Computed values

Crystal	Symmetry	Case	Functional	Remark	E<sub>strain</sub> [meV per atom]
Sn	Imma, no. 74	biaxial ε<sub>∥</sub> = -4.5%, (001) plane	PBE	doubtful	41.85